Computed values

formula, space group, case, theory, remark, result
RbMgBi, P4/nmm, -, DFT-PBEsol, -, atomic volume 35.1 Å³ per atom
In₃Ga₃SSe₅, -, "Zn replacing Ga (ZnGa) (next to 1 In, 2 S and 1 Se) in a sheet, 1-in-9 replacement", BEEF-vdW, doubtful: it includes the strain energy of another functional's geometry, substitution energy E_sub 0.64 eV
orthorhombic Cu₃AsS₄, -, "Sb replacing Cu (SbCu) (site 1 of 2), 1-in-12 replacement", DFT-PBEsol, -, substitution energy E_sub 1.55 eV
Pd₂Ge, I4/mmm, "Zn replacing Ge (ZnGe), 1-in-8 replacement", r2SCAN-L, doubtful: it includes the strain energy of another functional's geometry, substitution energy E_sub 0.07 eV